Calculated properties

AuCa₂Sn (Fm-3m); DFT (r2SCAN); CIELAB lightness L*: 79; CIELAB a* (+ red, − green): 3; CIELAB yellow-blue coordinate b*: -1; CIELAB chroma C*: 3
Ag₅Al₄ (P-1); DFT (r2SCAN); CIELAB lightness L*: 87; CIELAB a* (+ red, − green): 1; CIELAB yellow-blue coordinate b*: -1; CIELAB chroma C*: 2
MgIn6Ga2 (Immm); DFT (r2SCAN); CIELAB lightness L*: 94; CIELAB a* (+ red, − green): 0.00; CIELAB yellow-blue coordinate b*: 0.00; CIELAB chroma C*: 0.00
BiCa₂S (R-3m); r2SCAN+rVV10; CIELAB lightness L*: 65; CIELAB a* (+ red, − green): 16; CIELAB yellow-blue coordinate b*: 22; CIELAB chroma C*: 27